Computed values

NbScSe4 (P-3m1) by r2SCAN+rVV10 → formation energy per atom -1.13 eV/atom
La2Pu3 (I4/mmm) by r2SCAN+rVV10 → formation energy per atom 0.02 eV/atom
W2Be2C3 (P63/mmc) by DFT (r2SCAN) → formation energy per atom -0.21 eV/atom
SiVZr2 (P21/m) by DFT (r2SCAN) → formation energy per atom -0.44 eV/atom
Y2Cr2S5 (Pbam) by r2SCAN+rVV10 → formation energy per atom -1.67 eV/atom
InNb2Sn (Pm) by DFT (r2SCAN) → formation energy per atom -0.01 eV/atom
Ni3P2 (I4/mmm), NSP calculation by r2SCAN+rVV10 → formation energy per atom -0.47 eV/atom
GeIn2PdTe5 (P63/mmc) by r2SCAN+rVV10 → formation energy per atom -0.09 eV/atom
AlCr2TiN4 (P3m1) by DFT (r2SCAN) → formation energy per atom -1.21 eV/atom
GeLaO6P (Pc) by r2SCAN+rVV10 → formation energy per atom -2.77 eV/atom
Ti3PtP2 (Imm2) by r2SCAN+rVV10 → formation energy per atom -1.09 eV/atom
Al2S5Zr (C2/m) by r2SCAN+rVV10 → formation energy per atom -1.43 eV/atom